Simulation summary

At the r²SCAN+U level, Mg2Cr3O8 (magnesium chromium oxide) (P63mc) shows an energy above hull of 72 meV/atom and a density of 4.09 g/cm³.
At the DFT (r2SCAN) level, Sr6Sn2Ge (strontium tin germanide) (P-62m) shows a shear modulus of 19.2 GPa, a Young's modulus of 47.3 GPa, a Poisson ratio of 0.23, a density of 4.18 g/cm³, a hydrostatic bulk modulus of 29.6 GPa and a universal anisotropy index of 0.17.
According to DFT (r2SCAN), the Mg-Cu-Al compound MgCuAl (Fmmm) has a wavelength (dip in reflectance) of 660 nm and a reflectance (dip in reflectance) of 70 %.
At the DFT (r2SCAN) level, Y3Ga5SiO14 (P3) shows a formation energy of -2.80 eV/atom.
At the DFT (r2SCAN) level, TbWC2 (terbium tungsten carbide) (Pnma) shows an elastic constant (C44) of 123 GPa, an elastic constant (C55) of 139 GPa and an elastic constant (C66) of 130 GPa.
According to DFT (r2SCAN), rhodium tetrafluoride (RhF4) (Fdd2) has a gap slope with pressure of -20.6 meV/GPa, a theoretical gap slope with log volume of 0.65 eV, a theoretical least direct gap slope with log volume of 0.18 eV, a log moment slope with log volume of 0.03 and a hydrostatic bulk modulus of 31.6 GPa.
According to DFT (r2SCAN), NiPd6Ga (Cmmm) has a volume of 14.5 Å³/atom.
According to DFT (r2SCAN), the Zr-Co-Zn compound ZrCoZn2 (Cmcm) has a largest spin moment within a sphere of 1.03 μB.
At the DFT (r2SCAN) level, MgSn(BO3)2 (R-3) shows a mean Bader charge (Mg) of 1.78 e, a mean Bader charge (Sn) of 2.65 e, a mean Bader charge (B) of 2.42 e and a mean Bader charge (O) of -1.55 e.
At the DFT (r2SCAN) level, V5Fe4P4 (vanadium iron phosphide) (I4/m) shows a magnetic moment of 0.91 μB/atom.
According to DFT (r2SCAN), Heusler DyCu2In has an electrons per atom (filled shells, In 5p) of 2.7 and a band centre from the Fermi level (filled shells, In 5p) of -2.58 eV.
According to DFT (r2SCAN), Zr2TiO6 (zirconium titanium oxide) (P42/mnm) has a gap slope with pressure of 18.0 meV/GPa, a theoretical gap slope with log volume of -3.88 eV, a theoretical least direct gap slope with log volume of -3.35 eV and a hydrostatic bulk modulus of 216 GPa.